## bare In0.5Ga0.5As(110), etch step CH2F2(g) → CH2F (on 1 As) + F (on 1 Ga) (CH2F2 breaking its C-F bond), 1.46 nm² cell
transition-state theory on HSE06-D3(BJ)//r2SCAN+rVV10 results
remark: not checked against measurements; the alloy is an ordered stand-in
log10 of the forward rate per vacant site (s⁻¹) from the gas at a reactant partial pressure of 1 Torr and 25 °C: -10.0
log10 of the forward rate per vacant site (s⁻¹) from the gas at a reactant partial pressure of 1 Torr and 250 °C: -5.1
log10 of the forward rate per vacant site (s⁻¹) from the gas at a reactant partial pressure of 1 Torr and 600 °C: -2.2
decadic logarithm of the barrier-crossing rate constant in s⁻¹ from the adsorbed state at 25 °C: -5.3
decadic logarithm of the barrier-crossing rate constant in s⁻¹ from the adsorbed state at 250 °C: 1.8
decadic logarithm of the barrier-crossing rate constant in s⁻¹ from the adsorbed state at 600 °C: 5.7

## cyclo[CH₂CH₂CH₂CH₂CH₂](a) → cyclo[CH₂CH₂CH₂CH₂CH](a) + H(a) step on a NiAl(100) slab with Al termination
optB88-vdW//rev-vdW-DF2 results
remark: not checked against measurements
reaction energy relative to isolated adsorbed species, without coadsorbate interactions: -0.67 eV

## amorphous phase of In-Ga-Zn-O with 2:1:1 cation stoichiometry, O atom (bonded to 2 In and 1 Ga; 3.04 Å from the defect) at an O vacancy holding one H (charge -1; as H on metal; the missing O was bonded to 1 In, 2 Ga and 1 Zn; nearest metals Ga at 1.6 Å, Ga at 1.6 Å, Zn at 2.1 Å, In at 2.1 Å and In at 3.7 Å)
r2SCAN results
remark: such values missed their lab check; a learned potential made the glass; it may ionize in a larger cell; metals trap two of the electrons, and in HSE06 such forms are almost never as stable as charge +1
¹⁷O quadrupole coupling constant (C_Q): 4.08 MHz
quadrupole asymmetry parameter η: 0.30

## bulk SnO2 in P42/mnm, etch reaction SnO2(s) + 4 iPrOH(g) → Sn(OiPr)4(g) + 2 H2O(g)
ωB97M-V//r2SCAN+rVV10 results
remark: only r2SCAN+rVV10 has a lab check's verdict
ΔE_rxn per atom removed (overall reaction): 1.89 eV

## the gas-phase dissociation NbF5(NCMe)⁻ (in loosely held pieces) → NbF4(NCMe) + F⁻, NCMe: acetonitrile
ωB97M-V//ωB97X-D3(BJ) results
remark: not checked against measurements; the ion may have a lower form
E_diss at 0 K: 3.52 eV

## trinickel silicide in Pm3̄m, cubic, sodium-for-nickel substitution, chemical-potential range limited by precipitation of the pure elements or by vacancies forming spontaneously, without other compounds as competing phases
optB86b-vdW on r2SCAN geometries results
remark: not checked against measurements
heat of solution of bulk sodium at the Ni-rich limit: 2.88 eV
heat of solution of bulk sodium at the Si-rich limit: 2.28 eV

## cubic diamond (carbon), substitutional tungsten, charge 0, spin 1, about Td symmetry, nucleus: C with 4 C at 1.54 Å, 3.57 Å from the atom with the most spin, mean of 6 alike
PBEsol on HSE06 geometries results
isotropic HFCC for ¹³C: -0.08 MHz
¹³C anisotropic hyperfine parameter b (A∥ = a + 2b): 0.42 MHz
site spin magnetisation (Voronoi-cell integration): 0.000 electrons

## Br segregant at the Σ3 (112)[11̄0] STGB in bcc Mo, area per solute atom of 0.73 nm²
r2SCAN results
remark: not checked against measurements
ΔE_seg,FS from substitutional bulk Mo, solute in as-cleaved position, negative if bound: -5.61 eV